{"formula": "amorphous As50Ga17Se33", "xc": "r²SCAN with HSE06's shift", "remark": "a learned potential made the glass", "index of refraction (n) for 1550 nm light": 3.302}
{"formula": "amorphous Sb28Se58S14", "xc": "r²SCAN", "remark": "a learned potential made the glass", "DC dielectric constant": 22.5}